MnCrIr6Si8 [#146]
functional: r2SCAN
remark: doubtful: it includes the strain energy of another functional's geometry
E_mix (ref. CrIr3Si4 and MnIr3Si4, both R3): 0.616 meV per atom